DFT results

We ran r2SCAN meta-GGA on the (103) Cr2AlSi3 surface (space group P4mm, no. 99) and found that its surface energy is 2.1 J/m2.
We ran DFT (PBEsol) on the (10-12) surface of Be9O6N2 (space group P63/mmc) and found that its surface energy is 1.8 J/m2.
When the (114) surface of TaPd2Pt (space group I4/mmm) is calculated with r2SCAN meta-GGA, the surface energy is 2.2 J/m2.
When a (711) slab of Ag2Bi4O6(CO3) (space group Fmm2, no. 42) is calculated with r2SCAN+rVV10, the surface energy is 0.8 J/m2.
When the (11-20) MgCu2Sn surface (space group P6_3/mmc, no. 194) is calculated with r2SCAN meta-GGA, the surface energy is 0.7 J/m2.
We ran r2SCAN meta-GGA on the (11-23) Ta2Ru4ZnSn surface (space group R-3m, no. 166) and found that its surface energy is 2.8 J/m2.
When the (021) NaAl(CN2)2 surface (space group Pbcn, no. 60) is calculated with r2SCAN meta-GGA, the surface energy is 0.6 J/m2.
When the (110) Tl2Pd2O5 surface (space group P4_2/mmc, no. 131) is calculated with r2SCAN meta-GGA, the surface energy is 0.9 J/m2.
When the (001) HfTa2Sb surface (space group P4_2/mmc, no. 131) is calculated with r2SCAN+rVV10, the surface energy is 2.1 J/m2.
We ran r2SCAN meta-GGA on the (100) PrRu4B4 surface (space group P4_2/n, no. 86) and found that its surface energy is 2.3 J/m2.
When the (111) OF2 surface (space group Aea2, no. 41) is calculated with r2SCAN+rVV10, the surface energy is 0.1 J/m2.
When the (0001) K2Sr6Cd7Ge39 surface (space group R3, no. 146) is calculated with r2SCAN+rVV10, the surface energy is 0.8 J/m2.